[r2SCAN] HfGe2SiO8 (Pm), antimony substitutional on silicon (Sb_{Si}), 1-in-4 replacement: cell length a = 4.503 angstrom, unit-cell parameter b = 2.939 angstrom, length of lattice vector c = 9.054 angstrom, ⟨d⟩ from the doped site to its 6 NNs = 2.013 angstrom, change in cell volume per atom = 2.903 %